Simulation summary

compound, space group, functional, bulk modulus B [GPa]
ordered Ge0.25Sn0.75O2, P2/m, SevenNet-l3i5+D3(BJ) (machine-learned potential), 189
Li3TlSe3, Pm-3m, DFT (PBEsol), 40
ordered InP0.2As0.8, I-4m2, DFT (PBEsol), 58
CdHg2Zn2Te5, Imm2, MACE-MPA-0 (machine-learned potential), 37
ordered W0.25Mo0.75S2, P-6m2, SevenNet-0+D3(BJ) (machine-learned potential), 74
AuCuSb2, P-3m1, DFT (PBE), 80
La3ScO6, R3, SevenNet-l3i5+D3(BJ) (machine-learned potential), 113
SrGa2Al2, C2/m, PET-OMat-S (machine-learned potential), 51